Task: estimate the PET-OMat-S (machine-learned potential) result for LaZn3Ga (space group I4mm) (remark: without LO-TO splitting).
Answer: highest Γ-point phonon frequency 204 cm⁻¹

Task: estimate the SevenNet-0 (machine-learned potential) result for LaRhSi (space group P4/nmm) (remark: without LO-TO splitting).
Answer: highest Γ-point phonon frequency 299 cm⁻¹

Q: What does DFT (PBEsol) give for Ba4MgTe5 (space group R-3m)?
A: The static k value is 15.3.

Q: What does BLYP give for Au2PdIn (space group I-4m2) (remark: doubtful)?
A: The Fermi-surface average of vF is 8.835 10⁵ m/s.

Q: What does DFT (PBEsol) give for FeIr2Rh (space group I-4m2)?
A: The density of states N(E) averaged over approximately EF ± 0.2 eV is 1.071 states/eV per atom, the Fermi-surface average of vF is 3.593 10⁵ m/s, the spin polarization ratio near the Fermi energy is 3.63 %, the Voigt–Reuss–Hill shear modulus is 171.8 GPa, the Young's modulus (Voigt–Reuss–Hill average) is 429.1 GPa and the elastic constant C11 is 429.4 GPa.

Task: estimate the PET-OMat-S (machine-learned potential) result for YCuOTe (space group P4/nmm).
Answer: lowest optical phonon frequency at Γ (imaginary shown as negative) 50.40 cm⁻¹

Q: What does DFT (PBEsol) give for Ba2ZrGeO6 (space group Fm-3m)?
A: The ΔHf is -2.87 eV per atom.

Q: What does DFT (r2SCAN) give for Cd4MnSeTe4 (space group R3m) (remark: not the ground state)?
A: The total magnetic moment per atom is 0.50 Bohr magnetons per atom.

Task: estimate the RPA@r²SCAN result for BaHN (space group I4mm) (remark: doubtful: it includes the strain energy of another functional's geometry).
Answer: ΔHf -0.66 eV per atom
When BaHN (Fm-3m) is measured, the formation enthalpy is -53.8 kcal/mol (298 K).

Task: estimate the DFT (r2SCAN) result for tetragonal YNbO4.
Answer: cell parameter a 5.199 angstrom, lattice parameter c 10.98 angstrom, D_calc 5.502 g/cm^3, ⟨dNN⟩ 1.952 angstrom and closest interatomic contact involving niobium 1.874 angstrom
Experiment gives it a = 5.16, c = 10.91 Å (scheelite) and a density of 5.7 g/cm³ (fergusonite, tetragonal, natural mineral).

Task: estimate the DFT (PBEsol) result for CaSiSeO6 (space group P312) (on the lattice of CaGeSeO6) (remark: without LO-TO splitting).
Answer: highest Γ-point phonon frequency 731 cm⁻¹

Q: What does DFT (r2SCAN) give for Pd3FeAg2 (space group P4/mmm)?
A: The mean atomic volume is 15.4 Å³/atom.